Simulation summary

compound; symmetry; theory; remark; bulk modulus K [GPa]
TaAsP; P4/nmm; PBEsol; -; 160
ZnAsInS4; Imma; PET-MAD-S 1.6+D3(BJ) (machine-learned potential); -; 76
MgAlInS4; P222; PET-OMat-S (machine-learned potential); -; 39
half-Heusler HfPtGe; -; PET-OMAD-S (machine-learned potential); -; 157
Cu3SbS4; P-43m; HSE06; -; 71
ZnAg6Al; P-6m2; PBEsol; -; 119
Mg4HfGe3O12; P-1; PBEsol; -; 192
strontium arsenide (Sr3As2); P-3m1; WC; doubtful: it relaxed to a cell whose proportions differ from the given one's by over 8%; 26
MgPb3SnTe5; R3m; PET-OMAD-S (machine-learned potential); -; 41
CaLaAuCu; P3m1; PBEsol; -; 58
Au2Al2SeS3; P1; PBEsol; -; 80
Sc2SbTe; P4/mmm; PET-OMAD-S (machine-learned potential); -; 70
Hf2Co3Al; Cmmm; PBEsol; -; 171
Y2TeS; P63/mmc; PET-MAD-S 1.6 (machine-learned potential); -; 71
BaGeN2; P4/nmm; PBEsol; -; 111
Ba2CrSbO6; Fm-3m; PBEsol; -; 160
aluminum tantalate (AlTaO4); P2/c; PBEsol; -; 221
Ca4SeS2Te; Pmmm; PET-MAD-S 1.6 (machine-learned potential); -; 51
MgZrCuZn; F-43m; HSE06; -; 94
TaW2Mo3; P4/mmm; HSE06; -; 290
Ag3BiSe4; P-43m; AM05; -; 50
ZrFe5; F-43m; EAM (force field); -; 204
CsRbAuF6; Cm; PBEsol; -; 19
Pt5Mg; P4/mmm; PBEsol; -; 226